Calculated properties

monoclinic Sr5CaTe6 (strontium calcium telluride) (C2/m, monoclinic), (10-1) slab, Sr5CaTe6-terminated, with Sr5CaTe6 beneath, from the bulk band edges; r²SCAN+rVV10; conduction band minimum below the vacuum level 2.63 eV
antiperovskite Sc3SnC, diffusion of interstitial scandium, path: the easiest that leads in all three directions; r²SCAN on a learned potential's paths; migration energy for three-dimensional diffusion 1.03 eV
tetragonal O2 Te1 Y2 (I4/mmm, tetragonal), tellurium vacancy; DFT-HSE06 (remark: further charges may be stable); (1+/2+) thermodynamic transition level above the valence band edge 1.46 eV; (1+/2+) thermodynamic transition level below the conduction band edge 0.19 eV; (0/1+) thermodynamic transition level above the valence band edge 1.60 eV; (0/1+) thermodynamic transition level below the conduction band edge 0.05 eV
orthorhombic Zr4GaN2 (zirconium gallium nitride) (Cmcm, orthorhombic), (130) slab, Ga-terminated, with Zr beneath; DFT-r2SCAN; work function Φ 3.60 eV
orthorhombic O7 S1 Te2 (110) surface (Pmn2_1, orthorhombic), terminated by 2 O, with O beneath, from the bulk band edges; r²SCAN+rVV10; conduction band minimum below the vacuum level 3.61 eV
monoclinic Ca-Cu-Al compound Ca2Cu2Al3 (001) surface (C2/m, monoclinic), Al-terminated, with Cu beneath; DFT-r2SCAN; work function Φ 4.09 eV
rutile SnO2 (P42/mnm), Sn vacancy; DFT-r2SCAN (remark: v_Sn(-4) may not be converged; v_Sn can rearrange into a lower defect); (4−/3−) thermodynamic transition level above the valence band edge 1.67 eV
BaLaRh4 (F-43m), (111) surface, ending in half a plane of Rh over Ba; DFT-r2SCAN; work function Φ 2.05 eV
orthorhombic TiRuGe (titanium ruthenium germanide) (Ima2, orthorhombic), (101) slab, RuGe-terminated, with TiRu beneath and, on the other side, TiGe2-terminated, with Ti beneath; DFT-r2SCAN; average surface energy 1.88 J/m2; tensile surface stress averaged over both faces and all in-plane directions 2.1 N/m
La2SbN (P4/nmm), (101) surface, ending in Sb over La; r²SCAN+rVV10; average surface stress (fxx + fyy)/2 (positive in tension) 1.4 N/m
L12 Mn3Ge (Pm-3m), dilute Te solute; DFT-r2SCAN (remark: it replaces Ge; with a chemical potential of -0.48 eV for the replaced atom); solution energy relative to the elemental solute 0.40 eV
tetragonal SmMn2Si2 (samarium manganese silicide) (I4/mmm, tetragonal), (001) slab, terminated by half a layer of Sm, with Si beneath; DFT-r2SCAN; γ_surf 1.67 J/m2
monoclinic Ca4 Ge1 N4 (P2_1/c, monoclinic), carbon-for-nitrogen substitution, Wyckoff 4e, fractional coordinates (0.4, 0.52, 0.61), defect formation energy minimized over allowed chemical potentials; r²SCAN with HSE06 band edges (remark: further charges may be stable); formation energy for EF in the middle of the band gap 2.47 eV
AuBrCl (P21/c); r²SCAN+rVV10; shortest Au–Cl bond length 2.41 Å; shortest Au–Br bond length 2.53 Å
hexagonal P1 Te1 Y2 (10-10) surface (P6_3/mmc, hexagonal), terminated by Te (out of Y2Te), with 2 Y (out of Y2Te) and 2 P beneath; r²SCAN+rVV10; outward displacement of the outermost Te atoms relative to the slab centre 0.08 Å
Ca2MgO3 (P-3m1), F on O's site, site 2d at 1/3 2/3 0.85; DFT-HSE06; (0/1+) thermodynamic transition level above the valence band edge 5.68 eV; (0/1+) thermodynamic transition level below the conduction band edge 0.05 eV